Simulation summary

According to DFT (LDA), CaRu2Ge2 (space group I4/mmm) has an average volume per atom of 17.2 Å^3/atom.